Computed values

## Ti$_3$Al$_7$ (P-1, #2), Ga replacing Al (site 3 of 4), 1-in-21 replacement
HSEsol results
DOS within ~0.4 eV of E$_F$: 0.340 states/eV per atom